Simulation summary

According to r2SCAN meta-GGA, the Σ7 (111) twist grain boundary in fcc Al has a radius of the largest interstitial hole, to the nearest nucleus of 2.00 Å.
At the PBE0-D3(BJ) level, the gas-phase reaction Ta(OEt)5 → Ta(OEt)4 + OEt (remark: not checked against measurements) shows a bond dissociation enthalpy at 298 K of 412.7 kJ/mol and a reaction entropy at 298 K and 1 bar of 222 J/(mol K).
According to optB88-vdW//rev-vdW-DF2, the reaction cyclo[CH(Si)CHCHCHCH]* → (Cp)* + Si* on Si-terminated ZrSi2(021) (axes c < a < b) (remark: not checked against measurements) has a reaction energy (each species adsorbed separately) of -0.22 eV.
At the PBEsol ΔSCF on r2SCAN+rVV10 geometries level, a surface Si atom (bonded to 3 N, and to O of the adsorbate; 2.3 Å below the adsorbate-free surface's top heavy atom) beside reacted RuCpEt(CO)2 (inserted into a surface Si-N bond) on NH2/NH-terminated a-Si3N4 (4.3 NH2 nm⁻², 4.3 NH nm⁻²) (areal coverage of 0.86 per square nanometer) (remark: its lab check passed, but had no case like this; one small patch, and a learned potential made the glass; the surface is metastable, as it has a lower form; other products may be lower) shows a core-level Si 2p3/2 binding energy (from the vacuum level of the adsorbate-free surface, calibrated to one measured line) of 105.18 eV and a core-level Si 2p3/2 binding-energy shift (relative to the substrate's own line) of 0.07 eV.
At the ωB97M-V//r2SCAN+rVV10 level, HfCl4 adsorbed on a full inhibitor layer of butylphosphonic acid (bound by BuPO3H2 + OH* → PC4H10O3* + H2O; 5.4 per nm²), less one molecule per cell, on a-Al2O3 with an OH site density of 7.2 sites/nm² (1.11 nm² surface unit cell) (remark: not checked against measurements; it binds more strongly between the inhibitors; one patch of a glass that a learned potential made; the reference layer relaxed to a lower form; the slab has a lower form) shows a molecular adsorption energy (negative if bound) of -0.97 eV.
According to HSE06 ΔSCF on r2SCAN geometries, an In atom (with a share of the trapped electrons; neighbours O at 2.12, 2.16, 2.23, 2.29 and 2.41 Å; nearest metal In at 2.87 Å; 3.69 Å from the defect) at interstitial H (charge -1; as a hydroxyl; nearest metals Ga at 2.6 Å, In at 2.6 Å, Ga at 2.6 Å, In at 2.7 Å and Ga at 3.1 Å) in amorphous In-Ga-Zn oxide (In:Ga:Zn = 2:2:1) (remark: not checked against measurements; a learned potential made the glass; it may ionize in a larger cell; metals trap two of the electrons, and in HSE06 such forms are almost never as stable as charge +1; without the cell's charged background, about 0.2 eV higher per unit of positive charge) has a core-level In 3d binding-energy shift (relative to its element's mean in the defect-free film) of -0.13 eV.
At the HSE06 hybrid DFT level, a molybdenum interstitial in monoclinic hafnium(IV) oxide (P21/c, no. 14) (charge +1, spin 1/2, about C1 symmetry, nucleus: Hf with 7 O at 2.04 to 2.26 Å, 4.93 Å from the atom with the most spin) (remark: hardly checked against measurements for such a metal; the isotropic part lacks core polarization) shows a principal ¹⁷⁷Hf hyperfine value (smallest in size) of 13.4 MHz, a principal ¹⁷⁷Hf hyperfine value (middle in size) of 13.5 MHz and a principal ¹⁷⁷Hf hyperfine value (largest in size) of 16.1 MHz.
According to RPBE on r2SCAN geometries, the recoil ejection of H from the surface of α-cristobalite SiO2(101) with 2.4 OSiMe3 and 2.4 OH per nm² (primary knock-on atom H in the topmost position, 1 H–C bond to the slab, directed along the normal toward vacuum, 1.63 nm² cell, 0 K) (remark: not checked against measurements) has a frozen-atom removal energy (to take neutral H far away with every atom frozen) of 4.75 eV.